Simulation summary

At the r2SCAN meta-GGA level, the (010) Ti3Ru surface (space group Cmcm) (8.8 Å film) shows a D(E) averaged from about 0.2 eV below to about 0.2 eV above EF of 0.970 states/eV per atom.

According to r2SCAN meta-GGA, Sc2S (space group P63/mmc) has an enthalpy of formation of -1.34 eV/atom.

According to HSE06 hybrid DFT, the (11-20) ordered Zr0.5Ti0.5C surface (space group R-3m) (8.0 Å film) has a D(E) averaged from about 0.2 eV below to about 0.2 eV above EF of 0.252 states/eV per atom.

According to r2SCAN meta-GGA, the (100) ordered W0.75Mo0.25 surface (space group P4/nmm) (6.3 Å film) has a ⟨dNN⟩ of 2.589 Å, a slab thickness between the outermost nuclei of 4.468 Å and a closest atom–atom distance of 2.567 Å.

At the PBEsol+SOC level, the (10-11) corundum-type vanadium trioxide surface (6.0 Å film) shows a work function φ of 4.04 eV. As measured, V2O3 (R-3c) has a work function of 4.9 eV (photoemission spectroscopy).

According to MACE-MPA-0 (machine-learned potential), Ni6SnTeSe (space group I4mm) has a mean atomic volume of 14.7 Å^3/atom.

At the DFT (PBEsol) level, the (11-20) Ni3Fe surface (space group R-3m) (7.4 Å film) shows a ⟨dNN⟩ of 2.374 Å, a slab thickness between the outermost nuclei of 6.122 Å and a closest atom–atom distance of 2.347 Å.

At the HSE06 hybrid DFT level, a neutral N interstitial in Hf8CN7 (space group P2/m) (32-atom cell, from the pure elements) (remark: doubtful: it includes the strain energy of another functional's geometry) shows a formation enthalpy of 2.62 eV.

According to r2SCAN meta-GGA, the (001) surface of BaMg2Au (space group Cmcm) (12.6 Å film) has a D(E) averaged from about 0.2 eV below to about 0.2 eV above EF of 0.585 states/eV per atom.

According to r2SCAN meta-GGA, KCuTe (space group P-6m2) has an a-axis length of 4.430 Å and a c-axis lattice parameter of 5.088 Å.

At the HISS level, a two-dimensional (2D) nanosheet of digallium trisulfide shows an electron affinity (EA) of 4.20 eV.

At the BEEF-vdW level, the (100) surface of In4AlAs5 (space group I-4) (9.5 Å film) shows a calculated Eg^dir of 0.974 eV.

According to DFT (PBEsol), Hf4CuP (space group P4/mcc) has a mean atomic volume of 17.6 Å^3/atom.

At the HISS level, a two-dimensional (2D) nanosheet of cobaltic chloride (space group C2/m) (2 layers) shows a calculated bandgap energy of 4.06 eV.

At the DFT (PBEsol) level, the (11-20) Hf4InC2As surface (space group P-6m2) (5.0 Å film) shows a D(E) averaged from about 0.2 eV below to about 0.2 eV above EF of 0.631 states/eV per atom.

According to r2SCAN+D4, the (010) Mg3SSe2 surface (space group Immm) (10.7 Å film) has an E_vac − E_VBM of 5.43 eV.

At the r2SCAN meta-GGA level, In substituting for Ag in LaPd4Ag2 (space group I4/mmm) (1 in 8) shows a ΔE_sub of -1.27 eV.

At the r2SCAN meta-GGA level, a substitutional iridium impurity at the zirconium site in scheelite-type zirconium(IV) silicate (1 in 8) shows an a-axis length of 4.728 Å, a c-axis lattice parameter of 10.60 Å and a lattice volume change on a per-atom basis of 0.206 %.

According to DFT (PBEsol), In substituting for Au (site 3 of 5) in Au12Cu3Zn (space group P4/mmm) (4.17% In) (remark: doubtful) has a D(E) averaged from about 0.4 eV below to about 0.4 eV above EF of 0.295 states/eV per atom.

According to HSEsol+SOC, Sc3Ta2NbC6 (space group C2/m) has a D(E) averaged from about 0.4 eV below to about 0.4 eV above EF of 0.108 states/eV per atom.

According to DFT (PBEsol), the (010) Cd2HgSeTe2 surface (space group Cmc21) (7.8 Å film) has an electron affinity (EA) of 4.18 eV.

At the HSE06 hybrid DFT level, the (11-20) LiLuTe2 surface (space group R-3m) (10.5 Å film) shows a calculated bandgap energy of 1.75 eV.

According to r2SCAN+D3(BJ), ordered Hf0.5Zr0.5Br2Cl (space group C2) has a density of 4.690 g/cc, a ⟨dNN⟩ of 2.590 Å, an a-axis length of 6.703 Å, a lattice parameter b of 11.45 Å, a c-axis lattice parameter of 6.091 Å and a conventional-cell β of 90.30 degrees.

At the PBEsol+DMFT level, a substitutional antimony impurity at the sulfur site (next to 3 In and 1 Mg) in MgMnIn4S8 (space group R3m) (1 in 16) (remark: not the ground state) shows a long-time d-shell moment in the paramagnet (maximum over sites) of 4.788 μB and a max. d-shell μ_inst of 4.810 μB.